Simulation summary

| Compound | System | Functional | Remark | A_iso(⁶³Cu) [MHz] |
|---|---|---|---|---|
| m-HfO2 | complex of a Sr substitutional on Hf and an interstitial Cu atom, charge 0, spin 1/2, about C1 symmetry, nucleus: Cu with 4 O at 1.90 to 1.93 Å and 2 Hf at 2.55 Å, part of the defect and with the most spin | r2SCAN on HSE06 geometries | transition-metal guests' couplings missed their lab check; much of the isotropic part may be the PAW potential's error; the orbital term is left out, and may be large | -356 |